## monoclinic Ga2O3, complex of N incorporated on the O sublattice and Ti incorporated on the Ga sublattice, charge 0, on the O site with 3 Ga at 1.84 to 1.94 Å and the Ga site with 6 O at 1.94 to 2.07 Å
r²SCAN results
remark: such values missed their lab check, which had only other elements
initial-state Ga 2p binding-energy shift from the perfect crystal (mean over 2 atoms 2.5 Å from the defect's centre): -0.19 eV
initial-state Ga 2p binding-energy shift from the perfect crystal (one atom 3.2 Å from the defect's centre): 0.13 eV
initial-state Ga 2p binding-energy shift from the perfect crystal (mean over 2 atoms 3.3 Å from the defect's centre): 0.15 eV

## CuAu-I ordered InGaAs2 [P-4m2], Te on As's site next to a vacancy of Ga, In and Ga in alternate (001) planes (the real alloy is mostly random), charge -2
r²SCAN results
remark: such values missed their lab check, which had only other elements; one k-point can split like atoms by about 0.3 eV
initial-state Ga 2p binding-energy shift from the perfect crystal (one atom 3.4 Å from the defect's centre): -0.27 eV
initial-state In 3d binding-energy shift from the perfect crystal (mean over 2 atoms 3.4 Å from the defect's centre): -0.22 eV
initial-state In 3d binding-energy shift from the perfect crystal (mean over 2 atoms 4.2 Å from the defect's centre): -0.51 eV
initial-state Ga 2p binding-energy shift from the perfect crystal (mean over 2 atoms 4.3 Å from the defect's centre): -0.61 eV
initial-state In 3d binding-energy shift from the perfect crystal (mean over 2 atoms 4.3 Å from the defect's centre): -0.52 eV
initial-state In 3d binding-energy shift from the perfect crystal (mean over 2 atoms 5.0 Å from the defect's centre): -0.56 eV